DFT results

[DFT-PBE] rutile SnO2, (001) slab, 9.7 Å thin film: ⟨d_NN⟩ = 2.025 Å, slab thickness d between the centres of the outermost atoms = 8.359 Å, smallest interatomic separation = 1.987 Å
[PBE+D3(BJ)] GaIn3S4 (Cm), 2D form, thickness 1 layer: ⟨d_NN⟩ = 2.460 Å, separation of the outermost nuclei along the surface normal = 5.183 Å, unit-cell parameter a = 3.796 Å, unit-cell edge length b = 6.595 Å
[DFT-PBE] AlGaInP3 (Imm2), (010) slab, 6.0 Å thin film: ⟨d_NN⟩ = 2.410 Å, slab thickness d between the centres of the outermost atoms = 4.546 Å, smallest interatomic separation = 2.356 Å
[DFT-PBE] Pd4S (P-421c), (100) slab, 10.4 Å thin film: ⟨d_NN⟩ = 2.321 Å, slab thickness d between the centres of the outermost atoms = 9.245 Å, smallest interatomic separation = 2.276 Å
[DFT-PBE] zinc-blende AlP, (110) slab, 9.7 Å thin film: ⟨d_NN⟩ = 2.355 Å, slab thickness d between the centres of the outermost atoms = 8.139 Å, smallest interatomic separation = 2.330 Å
[DFT-PBE] CsCl-type SiCo, (110) slab, 17.7 Å thin film: ⟨d_NN⟩ = 2.368 Å, slab thickness d between the centres of the outermost atoms = 15.95 Å, smallest interatomic separation = 2.288 Å
[PBE+D3(BJ)] HfTe2 (P63mc), 2D form, 3L: ⟨d_NN⟩ = 2.874 Å, separation of the outermost nuclei along the surface normal = 17.10 Å, average layer-to-layer distance = 6.750 Å
[DFT-PBEsol] delta-CsPbI3 (Pnma), (010) surface, 9.5 Å film: ⟨d_NN⟩ = 3.180 Å, slab thickness d between the centres of the outermost atoms = 7.605 Å, smallest interatomic separation = 2.991 Å
[DFT-PBEsol] Al3Ag (C2/m), (001) slab, 9.6 Å thin film: ⟨d_NN⟩ = 2.718 Å, slab thickness d between the centres of the outermost atoms = 8.370 Å, smallest interatomic separation = 2.661 Å
[DFT-PBEsol] Hf3C2N (C2/m), (100) slab, 6.8 Å thin film: ⟨d_NN⟩ = 2.238 Å, slab thickness d between the centres of the outermost atoms = 4.657 Å, smallest interatomic separation = 2.189 Å
[DFT-PBEsol] Zn3Hg2S4Se (Imm2), (010) slab, 4.0 Å thin film: ⟨d_NN⟩ = 2.306 Å, slab thickness d between the centres of the outermost atoms = 4.620 Å, smallest interatomic separation = 2.233 Å
[DFT (r2SCAN)] Zn3SeTe2 (P3m1), (11-20) surface, 6.4 Å film: ⟨d_NN⟩ = 2.503 Å, slab thickness d between the centres of the outermost atoms = 4.711 Å, smallest interatomic separation = 2.385 Å
[DFT-PBE] TlGaAlP3 (Imm2), (010) surface, 4.0 Å film: ⟨d_NN⟩ = 2.360 Å, slab thickness d between the centres of the outermost atoms = 3.163 Å, smallest interatomic separation = 2.305 Å
[rev-vdW-DF2] HfS2 (P63/mmc), sheet, 1 layer: ⟨d_NN⟩ = 2.562 Å, separation of the outermost nuclei along the surface normal = 3.134 Å, unit-cell parameter a = 3.511 Å
[DFT (r2SCAN)] Cd2PCl (R3m), (11-20) surface, 10.8 Å film: ⟨d_NN⟩ = 2.473 Å, slab thickness d between the centres of the outermost atoms = 9.358 Å, smallest interatomic separation = 2.384 Å
[DFT-PBEsol] Ti3CN2 (P-3m1), (10-10) slab, 5.2 Å thin film: ⟨d_NN⟩ = 1.923 Å, slab thickness d between the centres of the outermost atoms = 3.979 Å, smallest interatomic separation = 1.893 Å